Calculated properties

According to HISS, an N dangling bond bonded to three Ga, close to the interface of Si3N4 on polar GaN faces (0.8 Å into the GaN from interface 2, the N face, (000-1), of GaN against Si3N4, total charge 0, reaction: N• + H2 → N-H + H) (remark: one path at one site in one model; the released atom ends up bonded, not free; not checked against measurements) has a transition-state energy, E_TS, with the bare neutral dangling bond and H2 in the gas phase as the energy zero of 0.65 eV and an E(separated products) − E(separated reactants) of -0.38 eV. According to DFT (r2SCAN), an O vacancy (charge +1) in amorphous In-Zn oxide (In:Zn = 2:1) (remark: not checked against measurements; a learned potential made the glass; such forms are almost never the stable ones; most sites may ionize in a larger cell; some sites aren't minima in HSE06) has an rms width of the whole ESR spectrum from In, Ga and H hyperfine splittings (mean of 11 sites) of 347.2 mT, a total In, Ga and H hyperfine broadening of the ESR signal (1σ), lowest of 11 sites of 214.2 mT, a total In, Ga and H hyperfine broadening of the ESR signal (1σ), highest of 11 sites of 422.8 mT and a 1σ scatter over 11 sites in the square root of the second central moment of the full ESR spectrum from In, Ga and H hyperfine splittings of 77.8 mT. According to DD-PBE0 on HSE06 geometries, the (F_i–V_Si) defect complex in diamond cubic elemental silicon (charge -1, spin 1, about C3v symmetry, nucleus: Si with 3 Si at 2.33 to 2.36 Å, with the most spin, mean of 3 alike) (remark: the isotropic part lacks core polarization) has a ²⁹Si isotropic hyperfine coupling constant of -213 MHz and an axial component b of the ²⁹Si hyperfine tensor (A∥ = a + 2b) of -17.6 MHz. At the r²SCAN-D4/SMD//B3LYP-D4 with no outer waters and a literature proton hydration energy level, the loss of H⁺ and H2O from [VO2(C2H4O2)(H2O)3]⁺ to give [VO(C2H3O2)(OH)2(H2O)] in water (ligand, in any protonation state: acetate) (remark: the same calculation in ωB97M-V/SMD missed its lab check; the method's mean absolute error on like measurements is 4.0 log units) shows an acid dissociation exponent at 25 °C of -7.2.